hydroxylated monoclinic HfO2(-111), with 2.3 terminal OH and 2.3 bridging OH per nm², O atom (in C2H7OSi; bonded to H and Si, and to Hf of the surface) of the adsorbed product of the step O-SiMe2(NMe2)* + H2O → O-SiMe2(OH)* + HNMe2 (earlier: SiMe2(NMe2)2 binds at O-H and loses NMe2 as HNMe2), coverage 0.76 per nm² | r²SCAN+rVV10 (remark: the product may have lower forms) | bond length O-H: 0.97 Å | bond length O-Si: 1.73 Å | bond length O-Hf (to the surface): 2.26 Å | height above the adsorbate-free surface's top heavy atom: 0.4 Å
amorphous InGaZnO₄ bearing 6.9 OH groups per square nanometer, O atom (in Cl4HOSi2; bonded to H and Si; donating an H bond to O) of the adsorbed product of the step O-Si(SiCl3)Cl2* + H2O → O-Si(SiCl3)Cl(OH)* + HCl (earlier: Si2Cl6 binds at O-H and loses Cl as HCl; SiCl3 = trichlorosilyl), 0.86 nm⁻² coverage | r²SCAN+rVV10 (remark: one small patch, and a learned potential made the glass; the surface is metastable, as it has a lower form; the product may have lower forms) | bond length O-H: 1.00 Å | bond length O-Si: 1.60 Å | hydrogen-bond length from H to its acceptor (donated to O): 1.67 Å | height above the adsorbate-free surface's top heavy atom: 1.4 Å
low-cristobalite SiO₂ (101) facet terminated by single silanols at 4.9/nm², surface O atom (bonded to H, and to Si of the adsorbate; accepting an H bond from O, donating an H bond to O; 0.8 Å above the adsorbate-free surface's top heavy atom) beside reacted SiCl2 (turned into Cl2HOSi (with OH from the slab, on Si)), 0.61 nm⁻² coverage | r²SCAN+rVV10 (remark: other products may be lower) | bond length O-H: 0.98 Å | bond length O-Si (to the adsorbate): 1.63 Å | hydrogen-bond length from H to its acceptor (accepted from O): 1.90 Å | hydrogen-bond length from H to its acceptor (donated to O): 1.82 Å
4H-SiC(0001), with one OH on each top Si atom, surface O atom (bonded to H and Si, and to Hf of the adsorbate; donating an H bond to O; level with the adsorbate-free surface's top heavy atom; one of 3 alike) beside intact adsorbed HfF4, coverage 1.02 per nm² | r²SCAN+rVV10 (remark: an idealized termination) | bond length O-H: 0.98 Å | bond length O-Si: 1.68 Å | bond length O-Hf (to the adsorbate): 2.40 Å | hydrogen-bond length from H to its acceptor (donated to O): 2.16 Å
Si0.5Ge0.5(100), with OH on each dimer's Si and H on its Ge, on alternate sides of the row, O atom (in OH; bonded to H, and to Si of the surface) of reacted H2O2 (split into O (on Si), OH (on Si) and H2O (with OH from the slab, with no bond to the surface)), coverage 0.82 per nm² | r²SCAN+rVV10 (remark: one random arrangement of the alloy; other products may be lower) | bond length O-H: 0.96 Å | bond length O-Si (to the surface): 1.64 Å | height above the adsorbate-free surface's top heavy atom: 0.3 Å
hydroxylated α-Al₂O₃(0001) slab carrying 15.3 bridging OH groups per square nanometer of surface, surface O atom (bonded to H and 2 Al, and to Mo of the adsorbate; level with the adsorbate-free surface's top heavy atom) beside the adsorbed product of the step O-H* + O-MoF5* → (O)2MoF4* + HF (earlier: MoF6 binds at O-H and loses F as HF), 0.73 nm⁻² coverage | r²SCAN+rVV10 (remark: the product may have lower forms) | bond length O-H: 0.96 Å | shortest bond length O-Al: 1.84 Å | longest bond length O-Al: 1.98 Å | bond length O-Mo (to the adsorbate): 2.32 Å
bare Ru(0001), O atom (bonded to H and C) of intact adsorbed EtCOOH, coverage 0.99 per nm² | r²SCAN+rVV10 | bond length O-H: 1.00 Å | bond length O-C: 1.31 Å | height above the adsorbate-free surface's top heavy atom: 3.1 Å
hydroxylated wz-ZnO(0001) (5.6 μ-OH nm⁻²), O atom (in C2H6GaO; bonded to H and Ga, and to Zn of the surface) of the adsorbed product of the step O-GaEt2* + H2O → O-GaEt(OH)* + C2H6 (earlier: GaEt3 binds at O-H and loses Et as C2H6), 0.92 nm⁻² coverage | r²SCAN+rVV10 (remark: the slab has an unscreened polarization field; the product may have lower forms) | bond length O-H: 0.96 Å | bond length O-Ga: 1.91 Å | bond length O-Zn (to the surface): 2.01 Å | height above the adsorbate-free surface's top heavy atom: 0.6 Å
bixbyite In₂O₃ exposing an adsorbate-free (111) plane, surface O atom (bonded to H and 3 In; 0.1 Å above the adsorbate-free surface's top heavy atom) beside reacted acetic acid (split into C2H3O2 (on In) and H (on O)), 0.56 nm⁻² coverage | r²SCAN+rVV10 (remark: other products may be lower) | bond length O-H: 0.96 Å | shortest bond length O-In: 2.29 Å | longest bond length O-In: 2.37 Å
bare TiN(100) surface, O atom (bonded to H, and to Ti of the surface) of intact adsorbed OH, 0.86 nm⁻² coverage | r²SCAN+rVV10 | bond length O-H: 0.96 Å | bond length O-Ti (to the surface): 1.86 Å | height above the adsorbate-free surface's top heavy atom: 2.0 Å
Si(100)-(2×1):H,OH with one of each on every dimer and all OH along the same edge of the row, surface O atom (bonded to H and Si, and to Hf of the adsorbate; 0.1 Å below the adsorbate-free surface's top heavy atom) beside intact adsorbed Hf(OMe)4, 0.85 nm⁻² coverage | r²SCAN+rVV10 | bond length O-H: 0.97 Å | bond length O-Si: 1.71 Å | bond length O-Hf (to the adsorbate): 2.25 Å
Ir(111)-(2×2) with 0.25 ML of O in fcc sites, O atom (in OH; bonded to H, and to Ir of the surface; accepting an H bond from O) of reacted H2O2 (split into 2 × OH (on Ir)), 0.98 nm⁻² coverage | r²SCAN+rVV10 (remark: other products may be lower) | bond length O-H: 0.97 Å | bond length O-Ir (to the surface): 2.01 Å | hydrogen-bond length from H to its acceptor (accepted from O): 1.53 Å | height above the adsorbate-free surface's top heavy atom: 0.8 Å
adsorbate-free W (110) facet, O atom (bonded to H and C, and to W of the surface; donating an H bond to O) of intact adsorbed hexafluoroacetylacetone (enol), 0.88 nm⁻² coverage | r²SCAN+rVV10 | bond length O-H: 1.01 Å | bond length O-C: 1.45 Å | bond length O-W (to the surface): 2.20 Å | hydrogen-bond length from H to its acceptor (donated to O): 1.59 Å | height above the adsorbate-free surface's top heavy atom: 2.2 Å
hydroxylated anatase TiO₂(001) surface (4.7 terminal OH/nm²), O atom (in Cl2HOTi; bonded to H and Ti, and to Ti of the surface) of the adsorbed product of the step O-TiCl3* + H2O → O-TiCl2(OH)* + HCl (earlier: TiCl4 binds at O-H and loses Cl as HCl), 0.78 nm⁻² coverage | r²SCAN+rVV10 (remark: the real surface's full reconstruction is left out; the product may have lower forms) | bond length O-H: 0.96 Å | bond length O-Ti: 1.95 Å | bond length O-Ti (to the surface): 2.00 Å | height above the adsorbate-free surface's top heavy atom: 0.5 Å
Mo(110)-(2×1) with 0.5 ML of O in threefold hollow sites, O atom (bonded to H and O, and to Mo of the surface; donating an H bond to O) of intact adsorbed H2O2, 0.89 nm⁻² coverage | r²SCAN+rVV10 (remark: at best metastable, as a reacted form is lower) | bond length O-H: 0.98 Å | bond length O-O: 1.47 Å | bond length O-Mo (to the surface): 2.37 Å | hydrogen-bond length from H to its acceptor (donated to O): 2.21 Å | height above the adsorbate-free surface's top heavy atom: 1.1 Å